{"compound": "reduced-density amorphous InGaZnO4 (ρ = 5.24 g cm⁻³)", "system": "O atom (bonded to 2 Ga and 1 Zn at 1.80 to 1.91 Å), pristine structure from quench run 2", "method": "r²SCAN with semicore states", "remark": "such values missed their lab check; a learned potential made the glass", "C_Q(¹⁷O) [MHz]": 5.47}